Computed values

formula & system & method & remark & strongest-binding-site segregation energy, relative to the most stable site in bulk Al (negative if bound) [eV] \\
\hline
Si at the Σ5 (210)[001] symmetric tilt grain boundary in fcc Al & 1.12 solute atoms per nm² & RPBE & the same calculation in r2SCAN missed its lab check & -0.26 \\